According to rev-vdW-DF2 on r2SCAN+rVV10 geometries, the reaction Ge-Se + NH3 → Ge-NH2 + H-Se of one molecule with one Ge-Se bond in GeSe2 in the amorphous state (attack on the Ge of an GeSe4 unit at one 2.4 Å bond chosen for a low saddle point, leaving Se shared by 2 Ge with a bridging angle of 79°) (remark: barely checked against measurements; a learned potential made the glass; probably about 0.2 eV too low, to judge by coupled cluster on molecules; a higher saddle may lie on the way) has a reaction barrier measured from the free molecule and the empty glass of 0.30 eV and an activation energy Ea from the lowest-energy pre-reaction state at the bond of 0.82 eV. According to r2SCAN+rVV10, the reaction Si-O + CH3OH → Si-OCH3 + H-O of one molecule with one Si-O bond in amorphous HfSiO4 (at one 1.59 Å bond picked for a low product, with the attacked Si bonded to 4 O, and the leaving O to 1 Si and 1 Hf at an angle of 103° to the bond) (remark: barely checked against measurements; a learned potential made the glass; probably about 0.2 eV too low, to judge by coupled cluster on molecules; the search is unsure in glasses with a metal; leaves out any barrier to the bond's final parting) has a reaction barrier measured from the free molecule and the empty glass of 0.69 eV. At the r2SCAN+rVV10 level, the reaction Al-N-H* + TaCl5 → Al-N-TaCl4* + HCl (next cycle's ligand exchange; following N-H* + AlMe3 → N-AlMe2* + CH4 and then N-AlMe2* + NH3 → N-AlMe(NH2)* + CH4 and then N-AlMe(NH2)* + NH3 → N-Al(NH2)2* + CH4; the grafted Al is bonded to one N and two NH2 of the surface) on NH2/NH-terminated β-Si3N4(0001) (6.0 and 6.0 nm⁻², respectively) (A_cell = 1.50 nm²) (remark: this method missed its lab check on barriers; a higher saddle may lie on the way) shows a transition-state energy relative to the separated reactants of -1.57 eV and a ΔE‡_rev (from an intermediate) of 0.24 eV. At the rev-vdW-DF2 on r2SCAN+rVV10 geometries level, the reaction La-O + CH3OH → La-OCH3 + H-O of one molecule with one La-O bond in amorphous LaAlO3 (at one 2.68 Å bond picked as typical, with the attacked La bonded to 6 O, and the leaving O to 1 Al and 3 La at angles of 92°, 100° and 141° to the bond) (remark: barely checked against measurements; a learned potential made the glass; other bonds change too; probably about 0.2 eV too low, to judge by coupled cluster on molecules; the search is unsure in glasses with a metal; the attacked bond doesn't fully break) shows a reaction barrier measured from the free molecule and the empty glass of 2.86 eV and an activation energy Ea from the lowest-energy pre-reaction state at the bond of 0.82 eV. At the r2SCAN on r2SCAN+rVV10 geometries level, the reaction As-As + HF → As-F + H-As of one molecule with one As-As bond in As2Se3 in the amorphous state (at one 2.57 Å bond picked for a low product, with the attacked As bonded to 2 Se and 1 As, and the leaving As to 2 Se and 1 As at angles of 97° and 98° to the bond) (remark: barely checked against measurements; a learned potential made the glass; other bonds change too; probably about 0.2 eV too low, to judge by coupled cluster on molecules; a higher saddle may lie on the way) shows a reaction barrier measured from the free molecule and the empty glass of 1.61 eV and an activation energy Ea from the lowest-energy pre-reaction state at the bond of 1.79 eV. At the r2SCAN+rVV10 level, the reaction Ti-O + NH3 → Ti-NH2 + H-O of one molecule with one Ti-O bond in TiSi2O6 in the amorphous state (breaking one 2.18 Å bond picked to give a low-energy product, where the target Ti has 6 bonds to O and the outgoing O has 3 to Ti, the breaking one meeting the others at 92° and 98°) (remark: barely checked against measurements; a learned potential made the glass; other bonds change too; probably about 0.2 eV too low, to judge by coupled cluster on molecules; the search is unsure in glasses with a metal) shows a reaction barrier measured from the free molecule and the empty glass of 0.13 eV. At the rev-vdW-DF2 on r2SCAN+rVV10 geometries level, the reaction Si-CH3 + HBr → Si-Br + CH4 of one molecule with one Si-CH3 bond in low-k organosilicate glass (SiCOH) with a 1:1 CH3:Si ratio (Si22C22O33H66 supercell) (single site chosen for a low-energy transition state: bond length 1.84 Å, Si under attack with 3 O and 1 C neighbors, departing C with 3 H and 1 Si neighbors and angles to the bond of 111°, 111° and 112°) (remark: barely checked against measurements; the glass is a bond-switching model; probably about 0.2 eV too low, to judge by coupled cluster on molecules) shows a reaction barrier measured from the free molecule and the empty glass of 0.98 eV and an activation energy Ea from the lowest-energy pre-reaction state at the bond of 1.48 eV. At the rev-vdW-DF2//r2SCAN+rVV10 level, the reaction O-SiH(NMe2)2* + OH → O-SiH(NMe2)(OH)* + NMe2 (ligand's substitution by a radical; following O-H* + SiH(NMe2)3 → O-SiH(NMe2)2* + HNMe2; the grafted Si is bonded to one O of the surface) on OH-terminated α-cristobalite SiO2(101) with 4.9 OH nm⁻² as single silanols (A_cell = 1.63 nm²) (remark: not checked against measurements; a higher saddle may lie on the way) shows a transition-state energy relative to the separated reactants of -1.76 eV, an E(TS) − E(adsorbed products) of 0.46 eV and a largest energy rise from any state to any later state along the reaction coordinate, including product desorption of 0.72 eV. At the HSE06-D3(BJ)//r2SCAN+rVV10 level, the etch step (*Ge)2SiCl2 + Cl(g) → (*Ge)SiCl3 + *Ge• (Cl• breaking the Si-Ge back bond, from the Si side; once the site has reacted with 1 Cl2) on Si0.5Ge0.5(100)-(2×1) slab with every dimer atom bonded to a single Cl (starting geometry around one Si atom: Si-Cl bonds of 2.03 and 2.09 Å, Si-Ge bonds of 2.37 and 2.43 Å, in a cell of 1.22 nm²) (remark: this method missed its lab check on barriers; a higher saddle may lie on the way; includes the strain of a crowded layer; one random arrangement of the alloy; semilocal DFT tends to lower or remove radicals' barriers; the path was followed in a higher electronic state; the saddle covers only a later part of the step; the saddle may be that of another motion; without the halogen atom's spin-orbit coupling) shows a transition-state energy relative to the separated reactants of -0.28 eV. According to r2SCAN+rVV10, the reaction O-H* + AlCl3 → O-AlCl2* + HCl (first ligand exchange) on amorphous Ta2O5 surface with an OH density of 4.7 nm⁻² (in-plane supercell area 1.27 nm²) (remark: this method missed its lab check on barriers; a higher saddle may lie on the way; one patch of a glass that a learned potential made) has a transition-state energy relative to the separated reactants of -1.71 eV and a backward barrier from an intermediate of 0.59 eV. According to HSE06-D3(BJ)//r2SCAN+rVV10, the etch step (*Si)2(*SiCl)SiCl + Br(g) → Si-Br-Si, with the radical bridging the two atoms whose bond has parted (Br• breaking the Si-Si dimer bond) on silicon (100)-(2×1) with a single chlorine on each dimer atom (1.18 nm² slab cell) (remark: this method missed its lab check on barriers; a barrierless path may exist; other bonds change too; semilocal DFT tends to lower or remove radicals' barriers; the path was followed in a higher electronic state; the saddle covers only part of the step; without the halogen atom's spin-orbit coupling) has a transition-state energy relative to the separated reactants of 0.02 eV. At the r2SCAN+rVV10 level, the reaction P=O + H2 → P(H)-OH of one molecule with one P=O bond in glassy phosphosilicate network of composition Si32P4O74 with 0.125 P atoms per Si (at a 1.45 Å bond chosen as representative, where the P under attack has four O neighbors at 1.45, 1.55, 1.58 and 1.58 Å and the O of the double bond is bonded to 1 P) (remark: barely checked against measurements; the glass is a bond-switching model; probably about 0.2 eV too low, to judge by coupled cluster on molecules) shows a reaction barrier measured from the free molecule and the empty glass of 2.18 eV and an activation energy Ea from the lowest-energy pre-reaction state at the bond of 2.32 eV.